GGA-PBEsol run on ordered In0.5Ga1.5O3 (Cm, No. 8) finished: enthalpy of formation = -1.9 eV per atom
PET-MAD-S 1.6+D3(BJ) (machine-learned potential) run on Sn3S5Se (P3m1, No. 156) finished: lowest optical phonon frequency at Γ (imaginary shown as negative) = 23.70 cm^-1
PBE+D3(BJ) run on ordered W0.5Mo0.5S2 (P-6m2, No. 187), +2% biaxial strain in (0001), no Poisson relaxation finished: calculated minimum vertical band gap = 1.318 eV [experiment: unstrained W0.5Mo0.5S2 (alloy, P63/mmc): smallest direct gap 1.86 eV (300 K, A exciton transition energy, exciton binding not added)]
SevenNet-l3i5 (machine-learned potential) run on TiYAl2O6 (I-42m, No. 121) finished: enthalpy of formation = -2.9 eV per atom